First-principles data

compound	system	method	remark	result
a shorted capacitor of wurtzite Ga0.67Sc0.33N (0001) between Al-ended RuAl(001) electrodes	8 cation planes thick, ordered alloy with zigzag chains of the rarer cation, CsCl-type RuAl strained to fit the film, abrupt single-domain model, at the interface that the polarization points toward	r²SCAN+rVV10	not checked against measurements	number of contacts per unit area between film N and electrode Al atoms 1.2 per nm²; minimum d(N–Al) across the interface (film N, electrode Al) 2.18 angstrom; mean interfacial bond length between film N and electrode Al 2.18 angstrom; number of contacts per unit area between film Ga and electrode Al atoms 11.7 per nm²; minimum d(Ga–Al) across the interface (film Ga, electrode Al) 2.56 angstrom; mean interfacial bond length between film Ga and electrode Al 2.73 angstrom
short-circuited TiN(111)/wz-Al₀.₆₇Sc₀.₃₃N(0001)/TiN(111) heterostructure with each electrode terminated by its Ti plane	8 cation planes thick, ordered alloy with zigzag chains of the rarer cation, rock-salt TiN strained to fit the film, single domain, with Al in place of the metal of the electrode's first plane at its top interface, polarized away from the top interface, at the interface that the polarization points away from	r²SCAN+rVV10	not checked against measurements; the electrode is strained by up to 5.6%; an interface reacted	number of contacts per unit area between film N and electrode Al atoms 32.6 per nm²; minimum d(N–Al) across the interface (film N, electrode Al) 1.93 angstrom; mean interfacial bond length between film N and electrode Al 2.01 angstrom; Al–Al contact density across the film/electrode interface 14.5 per nm²; shortest Al(film)–Al(electrode) distance 2.39 angstrom; mean Al–Al contact length across the film/electrode interface 2.73 angstrom